crystal, system, theory, remark, result
reaction Hf(N(CH3)2)2CpN* → Hf(N(CH3)2)2(Cp)* + N* on Hf/N-terminated HfN(100), -, harmonic transition-state theory on r²SCAN+rVV10//rev-vdW-DF2, "the same calculation in rev-vdW-DF2 missed its lab check on barriers; only an estimate, as no saddle converged", lg(k_fwd/s⁻¹) at 200 °C -12.8; lg(k_fwd/s⁻¹) at 300 °C -8.3; lg(k_fwd/s⁻¹) at 400 °C -5.2
the reaction MoNI3* + H* → MoNI2* + HI* on Mo/N-terminated β-Mo2N(001), -, harmonic transition-state theory on r²SCAN+rVV10//rev-vdW-DF2, "the same calculation in rev-vdW-DF2 missed its lab check on barriers; the program warned about an electronic state; the barrier may be far too high, as the path may not begin at the reactant's lowest pose; the path's real top is probably higher; probably too high; only an estimate, as no saddle converged", "200 °C forward rate constant per site at unit coverages, log10(k/s⁻¹) -11.7; 300 °C forward rate constant per site at unit coverages, log10(k/s⁻¹) -7.2; 400 °C forward rate constant per site at unit coverages, log10(k/s⁻¹) -4.1; common logarithm of the rate constant of the back reaction in s⁻¹ per site, at 300 °C and unit coverages 10.1"
the reaction AlClF* → AlF* + Cl* on Al/Ru-terminated RuAl(110), -, harmonic transition-state theory on optB88-vdW//rev-vdW-DF2, the same calculation in rev-vdW-DF2 missed its lab check on barriers, "lg(k_fwd/s⁻¹) at 200 °C 10.6; lg(k_fwd/s⁻¹) at 300 °C 10.9; lg(k_fwd/s⁻¹) at 400 °C 11.1; common logarithm of the rate constant of the back reaction in s⁻¹ per site, at 300 °C and unit coverages 10.5"
reaction Hf(N(CH3)2)3(Cp)* → Hf(cyclo[CCHCHCHCH])(N(CH3)2)3* + H* on Si-terminated HfSi(210) (axes b < c < a), -, harmonic transition-state theory on RPBE//rev-vdW-DF2, "the reactant is unbound in this method, so this means little", lg(k_fwd/s⁻¹) at 200 °C 2.2; lg(k_fwd/s⁻¹) at 300 °C 4.0; lg(k_fwd/s⁻¹) at 400 °C 5.3
the reaction RhCl* + H* → Rh* + HCl* on Rh(100), -, harmonic transition-state theory on optB88-vdW//rev-vdW-DF2, "the same calculation in rev-vdW-DF2 missed its lab check on barriers; freeing the products takes more than this barrier; no saddle, and the path may rise further; a reactant or product has no intact minimum", "200 °C forward rate constant per site at unit coverages, log10(k/s⁻¹) -1.2; 300 °C forward rate constant per site at unit coverages, log10(k/s⁻¹) 1.5; 400 °C forward rate constant per site at unit coverages, log10(k/s⁻¹) 3.5"
dissociation of adsorbed (CH₃)₃CNH₂ to adsorbed CH₃C(CH₂)(CH₃)NH₂ and H on Ir(111) with 3.1 preadsorbed acetylacetonate ligands per nm², "1.61 nm² cell, acac: acetylacetonate", harmonic transition-state theory on rev-vdW-DF2, "this method missed its lab check on clean surfaces' barriers; the layer rearranges into a higher form than its reference, and a lower one may exist; the layer has a lower arrangement that the search missed; the search may have missed a lower arrangement of the layer; may be too fast, as any rise to the separated fragments isn't counted", lg(k_fwd/s⁻¹) at 200 °C 7.1; lg(k_fwd/s⁻¹) at 300 °C 8.1; lg(k_fwd/s⁻¹) at 400 °C 8.8
reaction H2* + I* → HI* + H* on Si-terminated ZrSi2(021) (axes c < a < b), -, harmonic transition-state theory on RPBE//rev-vdW-DF2, -, "200 °C forward rate constant per site at unit coverages, log10(k/s⁻¹) -0.9; 300 °C forward rate constant per site at unit coverages, log10(k/s⁻¹) 1.4; 400 °C forward rate constant per site at unit coverages, log10(k/s⁻¹) 3.1; common logarithm of the rate constant of the back reaction in s⁻¹ per site, at 300 °C and unit coverages 8.7"
the reaction Al(CH3)3* → Al(CH3)2* + CH3* on Mo(110) precovered with 6.2 O per nm², 1.12 nm² cell, harmonic transition-state theory on optB88-vdW//rev-vdW-DF2, "the same calculation in rev-vdW-DF2 missed its lab check on clean surfaces' barriers; an adsorbed state may be short-lived; may be too fast, as any rise to the separated fragments isn't counted", lg(k_fwd/s⁻¹) at 200 °C 12.4; lg(k_fwd/s⁻¹) at 300 °C 12.5; lg(k_fwd/s⁻¹) at 400 °C 12.5
reaction Ni(tmeda)Cl2* + SiI3* → Ni(tmeda)Cl* + SiClI3* on Ni/Si-terminated NiSi(010) (axes b < a < c), tmeda: tetramethylethylenediamine, harmonic transition-state theory on r²SCAN+rVV10//rev-vdW-DF2, the same calculation in rev-vdW-DF2 missed its lab check on barriers; an adsorbate has partly split; the surface itself rearranges; a reactant or product has no intact minimum; further bonds break past the saddle, "200 °C forward rate constant per site at unit coverages, log10(k/s⁻¹) 9.4; 300 °C forward rate constant per site at unit coverages, log10(k/s⁻¹) 9.9; 400 °C forward rate constant per site at unit coverages, log10(k/s⁻¹) 10.2"
reaction Co(EtCp)2* → Co(cyclo[C(CHCH3)CHCHCHCH])(EtCp)* + H* on Si-terminated CoSi2(111) precovered with 8.1 H per nm², 1.49 nm² cell, harmonic transition-state theory on RPBE//rev-vdW-DF2, "the layer has a lower arrangement that the search missed; may be too fast, as any rise to the separated fragments isn't counted", lg(k_fwd/s⁻¹) at 200 °C 0.2; lg(k_fwd/s⁻¹) at 300 °C 2.4; lg(k_fwd/s⁻¹) at 400 °C 4.0
loss of CH₂CHCH₂ from Al(CH₃CH(CH₂)CH₃)(CH₂CHCH₂)* to give Al(CH₃CH(CH₂)CH₃)* and CH₂CHCH₂* on the Al-terminated (100) surface of NiAl, -, harmonic transition-state theory on optB88-vdW//rev-vdW-DF2, the same calculation in rev-vdW-DF2 missed its lab check on barriers, "lg(k_fwd/s⁻¹) at 200 °C 7.8; lg(k_fwd/s⁻¹) at 300 °C 8.8; lg(k_fwd/s⁻¹) at 400 °C 9.4; common logarithm of the rate constant of the back reaction in s⁻¹ per site, at 300 °C and unit coverages 1.5"
reaction Ru(Me-amd)2(CO)2* → Ru(Me-amd)2(CO)* + CO* on Ru(0001) precovered with 5.0 H per nm², "1.59 nm² cell, Me-amd: N,N'-dimethylacetamidinate", harmonic transition-state theory on r²SCAN+rVV10//rev-vdW-DF2, "the same calculation in rev-vdW-DF2 missed its lab check on clean surfaces' barriers; the search may have missed a lower arrangement of the layer; may be too fast, as any rise to the separated fragments isn't counted", lg(k_fwd/s⁻¹) at 200 °C 10.6; lg(k_fwd/s⁻¹) at 300 °C 11.1; lg(k_fwd/s⁻¹) at 400 °C 11.5
"surface step SiH₃CH₃* → CH₃* + SiH₃* on CoSi(100), cobalt/silicon-terminated, precovered by 0.6 iPr-dad per nm²", "1.56 nm² cell, iPr-dad: 1,4-diisopropyl-1,4-diazabutadiene", harmonic transition-state theory on RPBE//rev-vdW-DF2, "an adsorbed state may be short-lived; it may split as it lands; the barrier may be too high, as the path starts above the reactants' lowest state", lg(k_fwd/s⁻¹) at 200 °C -1.3; lg(k_fwd/s⁻¹) at 300 °C 1.0; lg(k_fwd/s⁻¹) at 400 °C 2.7
"SiH₂I₂(ads) → SiHI₂(ads) + H(ads) on Si-terminated RhSi(011), MnP structure with axes b < a < c, at an Cl precoverage of 8.8 nm⁻²", 1.58 nm² cell, harmonic transition-state theory on RPBE//rev-vdW-DF2, "no saddle, and the path may rise further; the reactant is unbound in this method, so this means little", lg(k_fwd/s⁻¹) at 200 °C 8.3; lg(k_fwd/s⁻¹) at 300 °C 9.2; lg(k_fwd/s⁻¹) at 400 °C 9.8
reaction ScCp2Cl* → ScCpCl* + (Cp)* on Al/Sc-terminated Al3Sc(111) precovered with 10.3 Sc per nm², 2.03 nm² cell, harmonic transition-state theory on optB88-vdW//rev-vdW-DF2, "the same calculation in rev-vdW-DF2 missed its lab check on clean surfaces' barriers; the program warned about an electronic state; an adsorbed state may be short-lived; it may split as it lands; DFT didn't follow the whole path; may be too fast, as any rise to the separated fragments isn't counted", lg(k_fwd/s⁻¹) at 200 °C 9.6; lg(k_fwd/s⁻¹) at 300 °C 10.3; lg(k_fwd/s⁻¹) at 400 °C 10.7
the reaction Cu(P(CH3)3)(acac)* → Cu(P(CH3)3)* + acac* on Al-terminated θ-CuAl2(001) precovered with 16.4 H per nm², "1.83 nm² cell, acac: acetylacetonate", harmonic transition-state theory on optB88-vdW//rev-vdW-DF2, "the same calculation in rev-vdW-DF2 missed its lab check on clean surfaces' barriers; the surface itself rearranges; a bond is so stretched that an adsorbate may be little more than its pieces; the layer rearranges into a higher form than its reference, and a lower one may exist; an adsorbed state may be short-lived; it may split as it lands; may include a further rebuilding of the surface; may be too fast, as any rise to the separated fragments isn't counted; further bonds break past the saddle", lg(k_fwd/s⁻¹) at 200 °C 12.5; lg(k_fwd/s⁻¹) at 300 °C 12.7; lg(k_fwd/s⁻¹) at 400 °C 12.8